Computed values

GaN(10-10), with one F on each top Ga and one H on each top N, after replacing 6.1 N per nm² by 3 F each, reaction N(surface) + 3/2 F2(g) → 3 F(surface) + 1/2 N2(g), 0.99 nm² cell; RPBE//r2SCAN+rVV10 (remark: not checked against measurements); avg. reaction energy, zero to current coverage -8.33 eV
amorphous In-Zn oxide (In:Zn = 2:1), O atom (neighbours In at 2.02 Å (which has 4 O), In at 2.08 Å (5 O), In at 2.32 Å (6 O), In at 2.44 Å (6 O); 2.48 Å from the defect) at an O vacancy (charge +2; the missing O was bonded to 3 In; nearest metals In at 2.3 Å, In at 2.3 Å, In at 2.4 Å, Zn at 3.1 Å and In at 3.6 Å), 1 eV broadening, energy scale calibrated to ZnO's measured peak; r2SCAN with half a core hole (remark: not checked against measurements; a learned potential made the glass); oxygen K-edge photoabsorption cross section at peak 1 of 2 1.10 Mb; maximum cross-section σ_max of O K-edge absorption peak 2 of 2 0.94 Mb
Si–Si bond scission in SiH3-SiH3 (Si cluster model) by aqueous HF2⁻, explicit solvation by 2 further H2O, 1 mol dm⁻³ etchant, associative mechanism as an alternative to the lowest route found; r2SCAN-D4/SMD//B3LYP-D4 (remark: this method missed its lab check); maximum Gibbs energy rise from the reactants or any minimum to a later transition state at 25 °C 89.0 kJ mol⁻¹
hydroxylated monoclinic ZrO2 (-111) facet with 4.5 μ-OH groups per nm², surface Zr atom (bonded to 6 O, and to Br of the adsorbate; 1.5 Å below the adsorbate-free surface's top heavy atom; one of 2 alike) beside intact adsorbed HfBr4, at a coverage of 0.75/nm²; r2SCAN+rVV10 (remark: a bond of the surface opens); shortest Zr–O bond 2.03 Å; length of the longest zirconium–oxygen bond 2.30 Å; Zr(surface)-Br(adsorbate) bond distance 3.08 Å
cleavage of the Si(OH)2-O Si-O bond in ring Si(OH)2O(SiH2O) (strained-SiO2 cluster model) by HF in the presence of HCl, in water, associative mechanism, 3 additional explicit waters, preformed etchant complex at 1 mol/L; r2SCAN-D4/SMD//B3LYP-D4 (remark: this method missed its lab check); ΔG(separated reactants → reactant complex) at 25 °C 12.4 kJ mol⁻¹; Gibbs free energy of the first transition state (Si-F bond formation) relative to the separated reactants at 25 °C 23.6 kJ mol⁻¹; Gibbs free energy of the product complex relative to the separated reactants at 25 °C -109.6 kJ mol⁻¹
Al(CH3)2ClF* on Al/Ru-terminated RuAl(110); rev-vdW-DF2 (remark: this method missed its lab check; an adsorbate has partly split); formation energy relative to Al(s), CH4(g), HCl(g), HF(g) and H2(g) -2.89 eV
titanium in place of an palladium atom in amorphous Pd80Si20, site average; r2SCAN (remark: a learned potential made the glass); Bader effective charge of Ti, positive for electron loss 1.56 e; V_Bader(Ti) 9.5 Å³; μ(Ti) 0 Bohr magnetons; shortest interatomic distance from Ti 2.54 Å
OH-terminated α-cristobalite SiO2(101) with 4.9 single Si-OH groups per nm², band of the O-H stretch of weakly hydrogen-bonded OH bonded to Ru and Si (one mode per cell) at the reacting site after the step O-H* + Ru(EtCp)(dmpd) → O-Ru(dmpd)* + EtCpH (dmpd = 2,4-dimethylpentadienyl), 1.6 nm² per periodic cell; PBEsol (remark: not checked against measurements; the product may have lower forms); IR intensity per cell with the field normal to the surface 6.3 km/mol
β-phase Si3N4(0001) at coverages of 6.0 NH2 nm⁻² and 6.0 NH nm⁻², reaction N-H* + SiHMe(OEt)2 → N-SiHMe(OEt)* + EtOH (first ligand exchange), A_cell = 1.50 nm²; HSE06-D3(BJ)//r2SCAN+rVV10 with a ωB97M-V cluster correction (remark: r2SCAN+rVV10 missed its lab check on barriers; a higher saddle may lie on the way); activation energy from the adsorbed state 1.39 eV; saddle-point energy relative to the reactant asymptote 0.65 eV; reverse barrier from the adsorbed products 0.83 eV; overall energy barrier including desorption (largest rise from any state to a subsequent one) 1.39 eV
B on Si's site with added H near the interface of Si3N4 on Si(001), 3.8 Å into the Si from interface 1; r2SCAN (remark: one site in one model; not checked against measurements); binding energy relative to an isolated H atom with the Fermi level at the Si valence band maximum (positive = bound) 2.67 eV; binding energy relative to an isolated H atom with the Fermi level at Si midgap (positive = bound) 2.29 eV; binding energy relative to an isolated H atom with the Fermi level at the Si conduction band minimum (positive = bound) 1.91 eV
HfZrO4 in Pc, W on Hf's site next to a vacancy of Hf, polar orthorhombic phase, Hf and Zr in alternate (001) planes, charge -3, spin 1/2, about C1 symmetry, nucleus: Zr with 7 O at 2.03 to 2.26 Å, 3.42 Å from the atom with the most spin; HSE06 (remark: hardly checked against measurements for such a metal; the isotropic part is numerically unsure by about 3 MHz; the isotropic part lacks core polarization); ⁹¹Zr isotropic hyperfine coupling constant -7.17 MHz
amorphous Ga-Zn oxide (Ga:Zn = 1:2), O atom (bonded to 1 Ga and 3 Zn; to 1 Ga and 2 Zn without the defect; 3.88 Å from the defect) at interstitial H (charge +1; as a hydroxyl; nearest metals Zn at 2.3 Å, Zn at 2.5 Å, Ga at 2.6 Å, Zn at 2.8 Å and Zn at 2.9 Å); LAK on r2SCAN geometries (remark: such values missed their lab check; a learned potential made the glass); ¹⁷O quadrupole coupling C_Q (eQV_zz/h) -2.45 MHz
reaction 3 MoH2Cp2(g) + SiCl4(g) + 14 H2(g) → Mo3Si(s) + 15 C2H4(g) + 4 HCl(g); ωB97M-V with measured sublimation enthalpies and rev-vdW-DF2's formation energy of the solid (remark: this method missed its lab check); ΔH(298 K) of reaction 0.28 eV
zinc-blende GaAs in F-43m, interstitial Mn, charge +2, 5 unpaired electrons, no free-carrier scattering, 1e20 defects/cm³; r2SCAN + T-matrix and Boltzmann transport (remark: this method missed its lab check on dopants that give free carriers; the defect's scattering is probably a little low; leaves out scattering by the defect's spin or reorientation); LTC at room temperature with the defect modelled as massless and altering only the interatomic force constants 32.5 W/(m·K)
bixbyite In2O3 in Ia-3, Hf on In's site next to a vacancy of O, on the In site with 6 O neighbours at a mean 2.19 Å, net spin 1 μB at charge +2 and 0 μB at charge +1; DD-r2SCAN + one-dimensional multiphonon theory with HSE06 coupling (remark: the pair isn't bound at some charges; from an extrapolated curve; near or past the s-wave limit, so it only shows fast capture; such values missed their lab check badly, and real capture can be far faster); direct non-radiative multiphonon capture cross-section for electrons at room temperature, defect initially in charge state +2 1.1e-11 cm²
antipolar orthorhombic (Pbca) ZrO2 with N on 3.12% of the anion sites and F on 3.12% of the anion sites, unstrained Zr32O60N2F2 supercell; r2SCAN+rVV10 (remark: not checked against measurements); energy difference from the polar Pca2_1 phase, E − E(Pca2_1) -14.6 meV per formula unit